Simulation summary

1. gamma-MgH2 (Pbcn), -2% biaxial strain in the (001) plane: PBE hole mass (harmonic mean over directions) 1.454 m_e, energy relative to the unstrained cell 2.843 meV/atom, mean in-plane stress, positive in tension -2.174 GPa
2. Sn2PbBaO6 (Amm2): PBE hole mass (harmonic mean over directions) 1.574 m_e